When a neutral Cu vacancy in Cu₃Pt (Pm-3m, No. 221) (copper-rich environment) is calculated with r²SCAN, the formation enthalpy is 1.39 eV. When a neutral Se vacancy in Mo3Se4 (R-3) (site 6c at 0 0 0.22, Se-rich) is calculated with r²SCAN, the formation enthalpy is 2.61 eV. When a neutral Hf vacancy in Hf2ZrCu6 (P6/mmm) (Hf-rich) is calculated with r²SCAN, the formation enthalpy is 2.76 eV. When a neutral O vacancy in rhombohedral alite (tricalcium silicate) (under O-rich growth conditions, 3a site at x = 0, y = 0, z = 0.16) is calculated with r²SCAN (remark: Another defect let the crystal relax to a form that is 6 meV per atom lower, so the crystal is unstable at 0 K, and these numbers are for the undistorted form), the formation enthalpy is 5.83 eV. We ran r²SCAN on a neutral C vacancy in V6CS2 (C2/m) (C-rich) and found that its formation enthalpy is 2.00 eV. We ran r²SCAN on a neutral Ti vacancy in ordered inverse spinel zinc orthotitanate (titanium-rich environment) and found that its formation enthalpy is 13.73 eV. When a neutral Ga vacancy in CGaTi₂ MAX phase (P6₃/mmc, No. 194) (gallium-rich environment) is calculated with r²SCAN, the formation enthalpy is 2.81 eV. We ran r2SCAN+rVV10 on a neutral W vacancy in SSe₃W₂ (P-6m2, No. 187) (under W-rich growth conditions, 1a site at x = 0, y = 0, z = 0) and found that its formation enthalpy is 5.53 eV. We ran r²SCAN on a neutral Zr vacancy in HfZr3O8 (P1) (site 1a at 0.53 0.5 0.06, Zr-rich) and found that its formation enthalpy is 15.49 eV. We ran r²SCAN on a neutral Sc vacancy in yttrium scandate (YScO₃) (P6₃cm, No. 185) (scandium-rich environment) and found that its formation enthalpy is 13.05 eV. When a neutral Sb vacancy in silver hexafluoroantimonate(V) (AgSbF₆) (Ia-3, No. 206) (antimony-rich environment) is calculated with r²SCAN, the formation enthalpy is 10.84 eV. We ran r²SCAN on a neutral Ta vacancy in weberite-type La₃O₇Ta (Cmcm, No. 63) (tantalum-rich environment) and found that its formation enthalpy is 16.17 eV. When a neutral Mn vacancy in CMn₃Zn (Pm-3m, No. 221) (manganese-rich environment) is calculated with r²SCAN, the formation enthalpy is 1.97 eV. When a neutral Sn vacancy in ilmenite O₃SnTi (tin-rich environment) is calculated with r2SCAN+rVV10, the formation enthalpy is 2.55 eV. When a neutral Ag vacancy in Ag₂MgS₄Sn (P-42m, No. 111) (silver-rich environment) is calculated with r²SCAN, the formation enthalpy is 1.07 eV. We ran r²SCAN on a neutral Si vacancy in Zr2CoSi2 (C2/m) (site 4i at 0.49 0 0.62, Si-rich) and found that its formation enthalpy is 3.68 eV. When a neutral Y vacancy in Heusler Ag₂InY (yttrium-rich environment) is calculated with r²SCAN, the formation enthalpy is 1.70 eV. When a neutral Ni vacancy in TmNi2P2 (I4/mmm) (Ni-rich) is calculated with r²SCAN, the formation enthalpy is 0.66 eV. When a neutral Cu vacancy in wurtzite-stannite Cu₂GeHgS₄ (Pmn2₁, No. 31) (copper-rich environment) is calculated with r²SCAN, the formation enthalpy is 0.54 eV. When a neutral Cu vacancy in CuPN2 (I-42d) (Cu-rich) is calculated with r²SCAN, the formation enthalpy is -0.32 eV. When a neutral La vacancy in In₈La₂Rh (P4/mmm, No. 123) (lanthanum-rich environment) is calculated with r²SCAN, the formation enthalpy is 3.07 eV. We ran r²SCAN on a neutral Au vacancy in AlAu (P2₁/m, No. 11) (in the gold-rich limit, 2e position at fractional coordinates 0.19, 0.25, 0.51) and found that its formation enthalpy is 1.36 eV. We ran r²SCAN on a neutral Cu vacancy in CuF₂O₃W (P2₁/m, No. 11) (copper-rich environment) and found that its formation enthalpy is 5.15 eV. When a neutral S vacancy in Y2Cu(SO4)2(TeO3)2 (P-1) (S-rich) is calculated with r²SCAN, the formation enthalpy is 8.71 eV. When a neutral Se vacancy in Cu₃KSe₅Tm₂ (Cmcm, No. 63) (Se-rich chemical potential, lattice site 4c, frac. coords. [0, 0.75, 0.25]) is calculated with r²SCAN, the formation enthalpy is 3.26 eV. We ran r²SCAN on a neutral Zn vacancy in ZnBe3Se4 (P-43m) (Zn-rich) and found that its formation enthalpy is 3.68 eV. We ran r²SCAN on a neutral O vacancy in columbite-type zinc metavanadate (under oxygen-rich conditions, 8d position at fractional coordinates 0.25, 0.36, 0.4) and found that its formation enthalpy is 3.26 eV. When a neutral N vacancy in N₅Ta₄ (I4/m, No. 87) (N-rich environment, lattice site 8h, frac. coords 0.19 0.59 0) is calculated with r²SCAN, the formation enthalpy is 2.66 eV. We ran r²SCAN on a neutral Zr vacancy in C16 NiZr₂ (zirconium-rich environment) (remark: ends as Ni on Zr's site beside a vacancy of Ni) and found that its formation enthalpy is 2.42 eV. We ran r²SCAN on a neutral Ti vacancy in CN₃Ti₄ (P2/c, No. 13) (4g (0.25, 0.37, 0.49), titanium-rich growth) and found that its formation enthalpy is 4.11 eV. When a neutral Ni vacancy in Y3Ni4B4C3 (I4/mmm) (Ni-rich) is calculated with r²SCAN, the formation enthalpy is 2.07 eV. When a neutral Se vacancy in TlSe-type GaInSe₂ (I4/mcm, No. 140) (selenium-rich environment) is calculated with r2SCAN+rVV10 (remark: Another defect let the crystal relax to a form that is 35 meV per atom lower, so the crystal is unstable at 0 K), the formation enthalpy is 2.53 eV.